Calculated properties

According to rSCAN, SrNbO3 (R-3c) (remark: doubtful: it includes the strain energy of another functional's geometry) has an energy relative to the I4/mcm structure of -0.010 meV/atom.